Formula & System & Functional & Remark & Energy of the heaped or upright form less the flat-lying form [eV] \\
\hline
Pd_4/(2×2)-O/Ru(0001) (θ_O = 0.25 ML, O at hcp sites) & no reaction with the surface & PBEsol & the same calculation in r2SCAN+rVV10 missed its lab check; a larger cell may hold a lower, longer shape; rests on an intact structure that is metastable against reacting with the surface & 0.90 \\